At the hybrid DFT (HSE06) level, B on Al's site next to B on Al's site in wurtzite AlN [P63mc] (charge -1, spin 1/2, about C1 symmetry, nucleus: Al with 4 N at 1.89 to 1.94 Å, 2.47 Å from the atom with the most spin) (remark: this charge is never the stable one; the isotropic part lacks core polarization) shows an aluminum-27 A-tensor principal value closest to zero of 2.35 MHz, an aluminum-27 A-tensor principal value ranked second by magnitude of -16.6 MHz and a largest-magnitude principal component of A(²⁷Al) of -16.9 MHz.
According to hybrid DFT (HSE06), Zr on Al's site next to interstitial H in alpha-Al2O3 [R-3c] (charge -1, spin 1/2, about C1 symmetry, nucleus: Al with 6 O at 1.82 to 1.98 Å, 3.63 Å from the atom with the most spin) (remark: the isotropic part lacks core polarization) has an aluminum-27 A-tensor principal value closest to zero of 16.8 MHz, an aluminum-27 A-tensor principal value ranked second by magnitude of 17.0 MHz and a largest-magnitude principal component of A(²⁷Al) of 19.5 MHz.